Simulation summary

Within HSE06-D3(BJ)//r²SCAN+rVV10, the reaction O-InMe2* + NH3 → O-InMe(NH2)* + CH4 (co-reactant's ligand exchange; following O-H* + InMe3 → O-InMe2* + CH4; the grafted In is bonded to one O and one OH of the surface) on α-cristobalite SiO2(101) with 4.9 single silanols per nm² (1.63 nm² cell) (remark: r2SCAN+rVV10 missed its lab check on barriers) is found to have an activation barrier (from the adsorbed state) of 1.22 eV, a transition-state energy (relative to the separated reactants) of 0.34 eV and a reverse barrier (from the adsorbed products) of 1.12 eV.

Within ωB97M-V//r²SCAN+rVV10 with a CCSD(T) cluster correction, the reaction SiH2CH3* + H* → SiH2* + CH4(g) (elimination from an adsorbed fragment; the group's CH3 leaves with the other site's H) at neighbouring atoms of two dimers in one row (Si-SiH2CH3 and Si-H) on otherwise H-covered Si(001) with a (2×1) reconstruction (A = 2.36 nm² per surface cell) (remark: not checked against measurements) is found to have an activation barrier of 3.13 eV.